First-principles data

gaseous OsF2, name: osmium difluoride
functional: binary-encounter-Bethe (BEB) theory on G0W0 levels//ωB97X-D3(BJ)
remark: not checked against measurements
total electron-impact ionization cross section at 10 eV: 0.0391 Å²
total electron-impact ionization cross section at 12 eV: 0.324 Å²
total electron-impact ionization cross section at 15 eV: 1.05 Å²
total electron-impact ionization cross section at 20 eV: 2.76 Å²
total electron-impact ionization cross section at 30 eV: 5.19 Å²
total electron-impact ionization cross section at 50 eV: 7.34 Å²

gaseous SeCl(OtBu), name: (tert-butoxo)chloroselenium
functional: binary-encounter-Bethe (BEB) theory on Hartree-Fock orbitals with an ωB97M-V threshold
remark: not checked against measurements
total electron-impact ionization cross section at 10 eV: 0.299 Å²
total electron-impact ionization cross section at 12 eV: 0.741 Å²
total electron-impact ionization cross section at 15 eV: 2.19 Å²
total electron-impact ionization cross section at 20 eV: 6.15 Å²
total electron-impact ionization cross section at 30 eV: 12.1 Å²
total electron-impact ionization cross section at 50 eV: 17.2 Å²

gaseous MgCp(OSiMe3), name: (cyclopentadienyl)(trimethylsiloxo)magnesium
functional: binary-encounter-Bethe (BEB) theory on G0W0 levels//ωB97X-D3(BJ)
remark: not checked against measurements
total electron-impact ionization cross section at 10 eV: 0.341 Å²
total electron-impact ionization cross section at 12 eV: 1.61 Å²
total electron-impact ionization cross section at 15 eV: 4.82 Å²
total electron-impact ionization cross section at 20 eV: 11.5 Å²
total electron-impact ionization cross section at 30 eV: 20.9 Å²
total electron-impact ionization cross section at 50 eV: 28.1 Å²

gaseous NO, name: nitric oxide
functional: binary-encounter-Bethe (BEB) theory on G0W0 levels//ωB97X-D3(BJ)
remark: not checked against measurements
total electron-impact ionization cross section at 10 eV: 0.0117 Å²
total electron-impact ionization cross section at 12 eV: 0.0979 Å²
total electron-impact ionization cross section at 15 eV: 0.220 Å²
total electron-impact ionization cross section at 20 eV: 0.552 Å²
total electron-impact ionization cross section at 30 eV: 1.46 Å²
total electron-impact ionization cross section at 50 eV: 2.43 Å²